Calculated properties

Ru substituting for Al at the coincidence interface of Al-terminated θ-CuAl2(001) with Ti(0001), solute coverage 1 atom per 1.08 nm², 3:15 coincidence cell, 15° rotation, Ti strained 0.1% and -3.6%
functional: DFT (PBEsol)
remark: the same calculation in r2SCAN missed its lab check; an idealized interface, with no sites tried inside the Ti; the partner has distorted; the interface was relaxed in a higher electronic state; the conductor would break within itself first; the fracture surfaces are metastable
Rice-Wang change in work of separation per solute atom, solute on the CuAl2 fracture surface (negative if embrittling): 0.73 eV

gas-phase oxidative addition of CH3CH2I at Rh(C2H4)2(acac) to form Rh(C2H4)2(C2H5)(acac)I, acac: acetylacetonate
functional: ωB97X-D3(BJ)
Rh Hirshfeld charge (product): 0.42 e